formula & symmetry & theory & magnetic moment per atom [μB per atom] \\
\hline
CrZr4O8 & P21212 & r2SCAN meta-GGA & 0.00 \\
Ag2 O5 Ru1 Sc1 & Cm, No. 8 & r2SCAN meta-GGA & 0.00 \\
KLi3Ti2F12 & R-3 & r2SCAN meta-GGA & 0.00 \\
MnBe3 & Pmm2 & r2SCAN meta-GGA & 0.00 \\